1. cyclo[CCCH2CH2CCCHCH]* on Ir(100): rev-vdW-DF2 minimum adsorbate–surface C–Ir distance 2.08 Å, maximum C-C bond length within the adsorbate 1.59 Å